Within derived from perturbation theory for the dielectric response (r²SCAN), ScInS3 [I41/amd, tetragonal] is found to have a refractive index for light polarised along the slowest principal axis of 2.52 and an average Born effective charge of In of 3.36 e.